First-principles data

DFT (r2SCAN) gives the Ti-Rh-Cu compound Ti4RhCu3 in #99 a mass per unit volume of 7.012 g/cc, an average nearest-neighbor distance of 2.573 Å, an a of 4.373 Å, a c lattice constant of 6.007 Å and a mean distance between the rhodium site and the 14 closest atoms of 2.801 Å.